1. amorphous SiO2 surface with 4.1 OH groups per nm², band of the Mo-Cl stretch of Cl bonded to Mo (one mode per cell) at the reacting site after the step O-H* + (O)2MoCl3* → (O)3MoCl2* + HCl (earlier: MoCl5 binds at O-H and loses Cl as HCl, then the grafted group loses Cl as HCl to another O-H), 1.5 nm² surface cell: r2SCAN+rVV10 (remark: one small patch, and a learned potential made the glass; the product may have lower forms; less sure, as it couples to atoms that were held) relative weight of the specified vibration in the band 77 %